First-principles data

Task: estimate the HSE06 on r2SCAN geometries result for an O atom (bonded to 1 In and 3 Zn at 1.94 to 2.15 Å) in a-InZnO (In:Zn = 1:2) (no defects, quench #3) (remark: such values missed their lab check; a learned potential made the glass).
Answer: electric quadrupole coupling constant C_Q of the O-17 nucleus -2.52 MHz

Q: What does DD-r2SCAN give for Sr on Zr's site in monoclinic ZrO2 in P21/c (net spin 0 μB at charge 0 and 1 μB at charge -1, in a metastable form at charge -1) (remark: one charge is never the lowest (negative U); the carrier changes its orbital on the way; one vibration describes it poorly; from an extrapolated curve; such barriers missed their lab check, and real ones can be far lower)?
A: The classical barrier for electron capture at charge state 0 (configuration-coordinate diagram) is 0.02 eV and the activation barrier for capture of an electron at charge 0, Marcus model is 0.03 eV.

Q: What does PBEsol ΔSCF on r2SCAN+rVV10 geometries give for a Si atom (bonded to 2 F, and to O of the surface) of intact adsorbed SiF2 on a-HfO2 functionalized with OH at 6.7 groups/nm² (0.84 nm⁻² coverage) (remark: its lab check passed, but had no case like this; one small patch, and a learned potential made the glass)?
A: The E_B(Si 2p3/2) (adsorbate-free surface E_vac = 0, calibrated to one experimental line) is 106.64 eV.

Task: estimate the rev-vdW-DF2 result for splitting of chemisorbed MoOBr2 into adsorbed MoOBr and a bromine adatom on Si-terminated Mo5Si3(110) (remark: this method puts whole depositions too far uphill).
Answer: reaction energy relative to isolated adsorbed species, without coadsorbate interactions -0.12 eV